First-principles data

PbNi₂Hf₂ in Cmmm, orthorhombic by r2SCAN meta-GGA → net magnetic moment 0.00 μB/atom
HoSbTe in Cmcm, (010) surface by DFT (PBE) → surface energy 0.01 J/m2
BiRa₃BO₃(112̄0) surface in R3m, rhombohedral by r2SCAN+rVV10 → surface energy 0.84 J/m2
Ni₃Mg₂P in R3̄m, rhombohedral by r2SCAN meta-GGA → calculated band gap 0.00 eV
LiSbClF₅ in P1, triclinic by HSE06 hybrid DFT → calculated band gap 5.26 eV
c-GaN with 10^16.5 cm⁻³ of Mg incorporated during growth (1400 °C, anion share 1, 10^−1 bar hydrogen) and a subsequent anneal at 900 °C by HSE (33% exact exchange) (remark: hydrogen from H2 or its compound with the anion, whichever gives it the lower chemical potential) → acceptor level 0.351 eV
CdCu₂Zr in Fm3̄m, cubic by DFT (PBE) → net magnetic moment 0.00 μB/atom
Be₆₈AuAg in P3, trigonal by r2SCAN meta-GGA → net magnetic moment 0.00 μB/atom